First-principles data

At the DFT-r2SCAN level, an O atom (bonded to 2 In and 1 Zn; to 2 In, 1 Ga and 1 Zn without the defect; 3.57 Å from the defect) at interstitial H (charge +1; as a hydroxyl; nearest metals Ga at 2.4 Å, Zn at 2.4 Å, In at 3.1 Å, Ga at 3.3 Å and Ga at 3.3 Å) in amorphous InGaZnO4 of low density (5.24 g/cm³) (remark: not checked against measurements; a learned potential made the glass; without the cell's charged background, about 0.2 eV higher per unit of positive charge; with the core hole its sign may differ) shows an initial-state O 1s core-level shift (CLS) from the mean O binding energy in the defect-free film of -0.62 eV and a defect-induced initial-state shift in the O 1s binding energy of the same atom of -0.09 eV.